Relaxed structures from a DFT study of the Σ3 (552)/(112)[1-10] asymmetric tilt grain boundary in fcc Ir

They can include metastable forms and reference structures, such as a clean host or a free molecule. Learned potentials proposed many of the starting structures, and made any amorphous part.

The cleaved cell (Ir18), relaxed in r2SCAN:
18
Lattice="2.7188 0 0 0 6.6597 0 0 0 27.1274" pbc="T T F"
Ir 1.356 2.311 7.051
Ir 2.716 4.448 7.759
Ir 1.356 6.649 8.399
Ir 2.716 2.205 9.269
Ir 1.356 4.459 10.067
Ir 2.716 0.005 10.79
Ir 1.356 2.209 11.604
Ir 2.716 4.431 12.386
Ir 1.356 0.002 13.143
Ir 2.716 2.222 13.985
Ir 1.356 4.453 14.741
Ir 2.716 0.015 15.524
Ir 1.356 2.219 16.338
Ir 2.716 4.425 17.06
Ir 1.356 0.019 17.858
Ir 2.716 2.235 18.728
Ir 1.356 4.436 19.369
Ir 2.716 6.573 20.077
